Computed values

crystal, space group, case, method, result
intermetallic Ti3Zn2Cd, Cmmm, on the lattice of Ti3Zn2Ga, SOGGA, D(E) averaged from about 0.2 eV below to about 0.2 eV above E_F 1.123 states/eV per atom; maximum spin magnetic moment on a single atom 0.000 μ_B
intermetallic Sc2NiZn, Amm2, -, WC, D(E) averaged from about 0.2 eV below to about 0.2 eV above E_F 0.876 states/eV per atom; mean Fermi speed 2.454 10⁵ m/s
HfIr2B2, I4/mmm, -, r²SCAN+rVV10, D(E) averaged from about 0.2 eV below to about 0.2 eV above E_F 0.221 states/eV per atom
intermetallic Cu3Sn, I4/mmm, -, GGA-PBEsol, D(E) averaged from about 0.2 eV below to about 0.2 eV above E_F 0.239 states/eV per atom; mean Fermi speed 9.839 10⁵ m/s; ħω_p (directional average) 7.684 eV; Drude ħω_p (ab-plane component) 7.796 eV; unscreened plasma frequency along c 7.454 eV; ρ × λ (directional average) 9.158 10⁻¹⁶ Ω m²
Ti2PtSi2 (titanium platinum silicide), P4/mbm, -, GGA-PBEsol, D(E) averaged from about 0.2 eV below to about 0.2 eV above E_F 0.617 states/eV per atom; Hill-averaged shear modulus G_H 105.3 GPa; Hill-averaged Young's modulus 265.0 GPa; elastic modulus C11 343.3 GPa; elastic modulus C12 131.9 GPa; elastic modulus C13 125.6 GPa
MnFe2Al3, P4/mmm, -, r²SCAN, D(E) averaged from about 0.2 eV below to about 0.2 eV above E_F 0.771 states/eV per atom; spin polarization near the Fermi level -61.43 %; maximum spin magnetic moment on a single atom 3.088 μ_B
B2 VRu, -, -3% biaxial strain in the (111) plane, rSCAN, D(E) averaged from about 0.2 eV below to about 0.2 eV above E_F 1.496 states/eV per atom; mean Fermi speed 3.269 10⁵ m/s; ΔE vs. the undeformed cell 32.24 meV per atom; average in-plane stress (tensile positive) -13.35 GPa
intermetallic SrMgAu2In2, P-3m1, -, HSEsol, D(E) averaged from about 0.2 eV below to about 0.2 eV above E_F 0.313 states/eV per atom
MgRhZn, P-62m, -, TM, D(E) averaged from about 0.2 eV below to about 0.2 eV above E_F 0.361 states/eV per atom
CdNi2Si2, I4/mmm, -, GGA-PBEsol, D(E) averaged from about 0.2 eV below to about 0.2 eV above E_F 0.483 states/eV per atom; elastic modulus C11 170.0 GPa; elastic modulus C12 99.16 GPa; elastic modulus C13 123.2 GPa; elastic modulus C33 204.0 GPa; elastic modulus C44 -12.57 GPa
intermetallic PtAg3, Pm-3m, "+2% uniaxial strain along [001], other dimensions held", WC, "D(E) averaged from about 0.2 eV below to about 0.2 eV above E_F 0.329 states/eV per atom; mean Fermi speed 8.686 10⁵ m/s; ΔE vs. the undeformed cell 3.337 meV per atom; uniaxial stress (+ tensile, − compressive) 3.430 GPa"
intermetallic Ti3TaIn2, P4/mmm, -, r²SCAN, D(E) averaged from about 0.2 eV below to about 0.2 eV above E_F 0.627 states/eV per atom
CaLaAuGa, F-43m, -, LDA, D(E) averaged from about 0.2 eV below to about 0.2 eV above E_F 0.649 states/eV per atom; mean Fermi speed 4.644 10⁵ m/s
intermetallic NbCoGa2, P4/mmm, -3% uniaxial strain along [100], HSE12s, D(E) averaged from about 0.2 eV below to about 0.2 eV above E_F 0.372 states/eV per atom; spin polarization near the Fermi level -39.06 %; maximum spin magnetic moment on a single atom 1.799 μ_B
Zr3B4, Immm, on the lattice of Nb3B4, HSE, D(E) averaged from about 0.2 eV below to about 0.2 eV above E_F 0.334 states/eV per atom
barium metaantimonate, P4/mmm, +2% biaxial strain in the (001) plane, r²SCAN, D(E) averaged from about 0.2 eV below to about 0.2 eV above E_F 0.221 states/eV per atom; ΔE vs. the undeformed cell 11.57 meV per atom; average in-plane stress (tensile positive) 6.333 GPa
intermetallic LaCuSn3, I4mm, -, revTPSS, D(E) averaged from about 0.2 eV below to about 0.2 eV above E_F 0.460 states/eV per atom
intermetallic IrRhCdPb, F-43m, on the lattice of IrRhCdGa, rSCAN, D(E) averaged from about 0.2 eV below to about 0.2 eV above E_F 0.544 states/eV per atom; mean Fermi speed 4.459 10⁵ m/s
FeSi, Pm-3m, -, GGA-PBEsol, D(E) averaged from about 0.2 eV below to about 0.2 eV above E_F 0.353 states/eV per atom; mean Fermi speed 1.659 10⁵ m/s
CaBi2, Cmcm, -, LDA, D(E) averaged from about 0.2 eV below to about 0.2 eV above E_F 0.349 states/eV per atom
intermetallic ZnGa3, I4/mmm, -, HSE, D(E) averaged from about 0.2 eV below to about 0.2 eV above E_F 0.326 states/eV per atom; mean Fermi speed 16.22 10⁵ m/s
RhCu2Zn4, I4/mmm, -, OFR2, D(E) averaged from about 0.2 eV below to about 0.2 eV above E_F 0.315 states/eV per atom
CSi5, I-4m2, -, v2-sregTM, D(E) averaged from about 0.2 eV below to about 0.2 eV above E_F 0.043 states/eV per atom
In3NPAs, P3m1, at 4 GPa, rev-vdW-DF2, D(E) averaged from about 0.2 eV below to about 0.2 eV above E_F 0.114 states/eV per atom